1. gaseous SnH(CF3), name: hydrido(trifluoromethyl)tin: ωB97X-D3(BJ) Hirshfeld charge on Sn 0.39 e, Hirshfeld charge on H -0.12 e, q_Hirshfeld(CF3) -0.27 e
2. gaseous SnCl3(NHtBu)⁺, doublet, cation of: (tert-butylamido)trichlorotin: ωB97X-D3(BJ) (remark: the ion is at best metastable) Hirshfeld charge on Sn 0.66 e, net charge on each Cl atom from Hirshfeld population analysis -0.07 e, Hirshfeld charge on the tert-butylamido ligand 0.54 e, Hirshfeld spin density on Sn 0.03, Hirshfeld spin population per Cl atom 0.00, Hirshfeld spin population on the tert-butylamido ligand 0.96
3. gaseous Sn(SiMe3)Cl3, name: trichloro(trimethylsilyl)tin: ωB97X-D3(BJ) Hirshfeld charge on Sn 0.41 e, Hirshfeld charge on the trimethylsilyl ligand 0.22 e, net charge on each Cl atom from Hirshfeld population analysis -0.21 e
4. gaseous SnCl(NH2)2⁺, singlet, cation of: diamidochlorotin: ωB97X-D3(BJ) Hirshfeld charge on Sn 0.93 e, Hirshfeld charge on Cl -0.02 e, net charge of each amido ligand from Hirshfeld population analysis 0.04 e
5. gaseous SnCl3(OiPr)⁻, doublet, anion of: trichloro(isopropoxo)tin: ωB97X-D3(BJ) Hirshfeld charge on Sn 0.41 e, minimum Hirshfeld atomic charge q(Cl) -0.36 e, maximum Hirshfeld atomic charge q_max(Cl) -0.31 e, Hirshfeld charge of the isopropoxy group -0.38 e, Hirshfeld spin density on Sn 0.45, lowest Hirshfeld spin population (Nα − Nβ) on one Cl atom 0.09
6. gaseous SnH2(PMe3), name: dihydrido(trimethylphosphine)tin: ωB97X-D3(BJ) Hirshfeld charge on Sn -0.05 e, q_Hirshfeld of each terminal H on the central Sn -0.15 e, Hirshfeld charge on the trimethylphosphine ligand 0.35 e
7. gaseous SnH(SiH3)⁻, doublet, anion of: hydrido(silyl)tin: ωB97X-D3(BJ) Hirshfeld charge on Sn -0.43 e, Hirshfeld charge on the terminal H atom bonded to the central Sn -0.18 e, Hirshfeld (stockholder) charge q on the silyl ligand -0.39 e, Hirshfeld spin density on Sn 0.85, Hirshfeld spin density on the terminal H of the central Sn atom 0.02, Hirshfeld spin population on the SiH₃ ligand 0.13
8. gaseous Sn(dmamp), name: (1-dimethylamino-2-methyl-2-propoxo)tin: ωB97X-D3(BJ) Hirshfeld charge on Sn 0.08 e, Hirshfeld charge on the 1-dimethylamino-2-methyl-2-propoxo ligand -0.08 e, Hirshfeld spin density on Sn 0.84, Hirshfeld spin population on the 1-dimethylamino-2-methyl-2-propoxo ligand 0.16
9. gaseous SnH3Me⁻, doublet, anion of: trihydrido(methyl)tin: ωB97X-D3(BJ) (remark: the ion is at best metastable) Hirshfeld charge on Sn -0.11 e, minimum q_Hirshfeld among terminal H ligands of the central Sn atom -0.21 e, highest Hirshfeld charge on a terminal H atom bonded to the central Sn -0.17 e, Hirshfeld charge of the methyl ligand -0.30 e, Hirshfeld spin density on Sn 0.55, lowest Hirshfeld atomic spin population of any monatomic H ligand on the central Sn 0.01
10. gaseous SnHBr3⁺, doublet, cation of: tribromohydridotin: ωB97X-D3(BJ) Hirshfeld charge on Sn 0.61 e, Hirshfeld charge on H 0.03 e, minimum Hirshfeld atomic charge q(Br) 0.04 e, maximum Hirshfeld atomic charge q_max(Br) 0.17 e, Hirshfeld spin density on Sn 0.01, Hirshfeld spin density on H 0.00
11. gaseous Sn(O2CH)⁺, singlet, cation of: (formato)tin: ωB97X-D3(BJ) Hirshfeld charge on Sn 1.06 e, Hirshfeld charge on the formato ligand -0.06 e
12. gaseous SnEt2Cl2⁻, doublet, anion of: dichlorodiethyltin: ωB97X-D3(BJ) Hirshfeld charge on Sn 0.30 e, Hirshfeld charge per ethyl ligand -0.22 e, net charge on each Cl atom from Hirshfeld population analysis -0.43 e, Hirshfeld spin density on Sn 0.58, Hirshfeld spin population on each ethyl ligand 0.08, Hirshfeld spin population per Cl atom 0.13